Formula, Space group, Functional, Remark, Bulk modulus [GPa], observed
ordered Cd0.5Hg0.25Zn0.25Se0.5S0.5, Pmm2, MACE-MPA-0 (machine-learned potential), -, 47, -
ordered GaP0.2As0.8, R3m, DFT-PBEsol, -, 72, -
AuIn3Pd2, P-3m1, BEEF-vdW, -, 81, -
ScAlN2, C2/m, PET-OMAD-S (machine-learned potential), -, 180, -
BaTe, P63/mmc, PET-OMAD-S (machine-learned potential), -, 28, BaTe (6-coordinated): bulk modulus 29.4 GPa
LaNiSb, F-43m, DFT (LDA), -, 96, -
Y2Pd2O5, P42/m, SevenNet-0 (machine-learned potential), -, 128, -
K2LiSb, R3m, DFT-PBEsol, -, 12, -
CdHf3N4, Pm-3m, HSE12s, -, 262, -
AuCdRhZn3, I4/mmm, DFT-PBEsol, -, 127, -
MoWFe6Si4, I4/mmm, PET-OMat-S (machine-learned potential), -, 244, -
AgMgY2, P4/mmm, DFT-PBEsol, -, 55, -
Sr4SnP, P4/mmm, PET-MAD-S 1.6 (machine-learned potential), -, 30, -
ordered BeSe0.5Te0.5, I-42d, MACE-MPA-0+D3(BJ) (machine-learned potential), -, 79, -
BCaCu2Zn2, P4/mmm, HISS, -, 87, -
AuCu2InSn8, I4/mmm, SevenNet-l3i5 (machine-learned potential), -, 54, -
Cr2Ni3Pt3, Fmmm, DFT-PBEsol, -, 239, -
Hf3MnP4, P3m1, SevenNet-l3i5 (machine-learned potential), -, 159, -
H4La4S2SeTe, C2/m, HSE12, -, 76, -
C4NbSiV2, P3m1, MACE-MPA-0 (machine-learned potential), -, 156, -
ZrTi2Ag, P4/mmm, DFT-PBEsol, -, 115, -
Ba4BiBrTe2, I4/mmm, PBEsol+D3, -, 31, -
MnPZn, P4/nmm, DFT-PBEsol, doubtful: it relaxed to a cell whose proportions differ from the given one's by over 8%, 159, -
ordered Zr0.25Ti0.75S2, R-3m, DFT-PBEsol, -, 50, -
In5S4Tl3, P3m1, PET-MAD-S 1.6 (machine-learned potential), -, 28, -
YWO4, Cmmm, PET-OMAD-S (machine-learned potential), -, 186, -
TiMo5Sb2, P-4m2, MACE-MPA-0 (machine-learned potential), -, 218, -
GaTaO4, Cmmm, DFT (LDA), -, 228, -
B2GaLuO6, R-3, DFT (LDA), -, 201, -
S4Sn3Te4Ti, P2/m, rVV10, -, 31, -
CsBrF2, R-3m, vdW-DF-cx, -, 20, -
AlGa4InN6, P3m1, DFT-PBEsol, -, 178, -